At the DFT-r2SCAN level, the (110) facet of Tl$_3$VO$_4$ in I$\bar{4}$3m shows an IP of 5.82 eV.

At the DFT-r2SCAN level, the (111) surface of LiSb3O8 in P21/c shows an IP of 7.56 eV.

According to DFT-r2SCAN, the (110) surface of Gd3ScO6 in Cmc21 has an IP of 5.33 eV.

According to DFT-r2SCAN, the (11$\bar{1}$) facet of VO$_2$ in P2$_1$/c has an IP of 5.54 eV.

At the DFT-r2SCAN level, the (2$\bar{1}$$\bar{1}$2) facet of YAlTeO$_6$ in P312 shows an IP of 6.78 eV.

At the DFT-r2SCAN level, the (110) facet of LaAcAl$_2$O$_6$ in P4/mmm shows an IP of 6.20 eV.

According to r2SCAN+rVV10, the (0001) surface of HfS2 in P63/mmc has an IP of 6.94 eV.

According to r2SCAN+rVV10, the (001) facet of Zn$_2$SnAs$_2$I$_2$ in P$\bar{4}$m2 has an IP of 5.85 eV.

According to DFT-r2SCAN, the (101) facet of marcasite-type OsTe$_2$ has an IP of 4.77 eV.

At the DFT-r2SCAN level, the (100) facet of K$_2$TiTeO$_6$ in Fm$\bar{3}$m shows an IP of 4.63 eV.

At the r2SCAN+rVV10 level, the (001) facet of PbSe$_4$ in P2$_1$2$_1$2$_1$ shows an IP of 4.95 eV.

At the DFT-r2SCAN level, the (001) facet of SrMo$_2$O$_7$ in P2$_1$/c shows an IP of 8.17 eV.

At the DFT-r2SCAN level, the (100) facet of Mg$_2$SnTa$_2$O$_9$ in C2/c shows an IP of 5.26 eV.

At the DFT-r2SCAN level, the (001) surface of Zr2OsPtSb2 in P-4m2 shows an IP of 3.90 eV.

According to r2SCAN+U, the (010) facet of CrO(OH) in Pmn2$_1$ has an IP of 4.72 eV.

According to DFT-r2SCAN, the (0001) facet of CaBi$_2$O$_6$ in P$\bar{3}$1m has an IP of 6.31 eV.